* Ca2Bi3 in C2/m: BEEF-vdW density of electronic states g(E) within roughly 0.4 eV on either side of the Fermi level 0.456 states/eV per atom
* ordered SnS0.25Se0.25Te0.5 in R3m, (11-20) biaxial strain, ε = +3.6%: DFT (r2SCAN) volume 31.0 A^3/atom
* Sn3O4 in P21/c, +2.4% biaxial strain in the (100) plane: rVV10 strain-induced change in total energy 8.015 meV per atom, average in-plane stress (tensile positive) 3.000 GPa
* Ta4Cr in I4/m: hybrid DFT (HSE06) volume 16.9 A^3/atom
* CaGaSi in Pmmm, on the lattice of SrGaSi: DFT (r2SCAN) mean distance to the closest neighbouring atom 2.715 Å, ⟨d⟩ from the Ca site to its 12 NNs 3.383 Å
* Mn2CoAl in F-43m, (110) biaxial strain, ε = +3%: r2SCAN+rVV10 (remark: doubtful: the run may have ended in a false, metastable or unconverged electronic or spin state) volume 13.3 A^3/atom
* Zr2RuIn in P4/mmm, at 8 GPa: DFT (r2SCAN) density of electronic states g(E) within roughly 0.2 eV on either side of the Fermi level 0.724 states/eV per atom, Fermi-surface average of vF 3.036 10⁵ m/s
* In3Se2S2 in C2/m: SG4 calculated electronic band gap 0.00 eV
* CaCu2SiTe4 in I-42m: DFT-PBEsol (remark: without LO-TO splitting) highest optical phonon frequency at Γ 354 1/cm
* Ga4BP4Sb in R3m: DFT (r2SCAN) (remark: without LO-TO splitting) highest optical phonon frequency at Γ 563 1/cm
* LaInSiGe in P3m1: HSE12 K0 68 GPa
* SrSnSe2 in R-3m: hybrid DFT (HSE06) calculated electronic band gap 1.63 eV
* ordered Mg0.5Hg0.5Si0.5Ge0.5As2 in I-4: optPBE-vdW ΔEf -0.12 eV per atom
* Al4GeO8 in C2/m: DFT (r2SCAN) hole effective mass mh* harmonically averaged over directions 4.436 mₑ
* alpha-oxygen (O): HSE06+D3(BJ) (remark: without LO-TO splitting) highest optical phonon frequency at Γ 1694 1/cm
* CuCo5 in P-62m: DFT-PBEsol volume 10.5 A^3/atom
* Ba2CdTe2F2 in P-4m2: SevenNet-0 (machine-learned potential) elastic constant C44 14.74 GPa, Poisson's ratio (Voigt–Reuss–Hill average) 0.331, polycrystalline longitudinal sound velocity 3.068 km s⁻¹, transverse sound velocity vt of the polycrystalline aggregate 1.543 km s⁻¹, θD^el 166.9 K
* L21 MnCo2Ge, (001) biaxial strain, ε = -3%: PET-OMat-S (machine-learned potential) (remark: without LO-TO splitting) highest optical phonon frequency at Γ 277 1/cm
* Ru2AgCu3 in Amm2, pressure: 6 GPa: DFT (r2SCAN) maximum first-shell bond length around ruthenium 2.829 Å, volume change -2.972 %
* Pt3ZnO6 in Cmmm: PET-OMat-S+D3(BJ) (machine-learned potential) isotropic average of the lattice thermal conductivity tensor at room temperature 26.37 W/m·K, Tr(κL)/3 at room temperature with zero isotopic mass variance 26.91 W/m·K
* TiAg3 in P6_3/mmc, (0001) biaxial strain, ε = +2%: hybrid DFT (HSE06) total magnetic moment per atom 0.52 μ_B/atom
* TaWN in P4/nmm: DFT (LDA) calculated electronic band gap 0.00 eV
* GaB3Sb2As2 in Cm, -1% axial strain in the [010] direction: PET-OMAD-S (machine-learned potential) volume 17.6 A^3/atom
* zinc-blende beryllium selenide, strained +3.38% in shear between [001] and [110]: GFN1-xTB (tight binding) strain-induced change in total energy 5.324 meV per atom, shear component of the stress tensor 2.970 GPa
* Pb3Ge2Sn in Imm2: revTPSS (remark: doubtful: it includes the strain energy of another functional's geometry) ΔEf 0.32 eV per atom
* ZrTi2Ni3Si3 in P3m1, (0001) biaxial strain, ε = +3%: MACE-MPA-0 (machine-learned potential) strain-induced change in total energy 21.36 meV per atom, average in-plane stress (tensile positive) 7.302 GPa
* ZrNiSi2 in P4/nmm, on the lattice of TiNiSi2: DFT (r2SCAN) phonon-limited basal-plane resistivity at room temperature 14.47 μΩ cm, c-axis resistivity due to electron-phonon scattering at room temperature 25.80 μΩ cm, electron-phonon coupling strength λ 0.258, electron mean free path (EMFP) at room temperature 8.522 nm
* ordered Ge0.4Sn0.6 in Imma: GFN1-xTB (tight binding) volume 29.4 A^3/atom
* Ta3W2Co in P4/mmm: EAM (force field) (remark: without LO-TO splitting) highest optical phonon frequency at Γ 208 1/cm
* InGa2NAs2 in Imm2: DFT (r2SCAN) volume 20.0 A^3/atom
* HfSnTiSe6 in Cm: r2SCAN+D3(BJ) ΔEf -1.05 eV per atom
* Ru7Al2 in P-3m1: OFR2 calculated electronic band gap 0.00 eV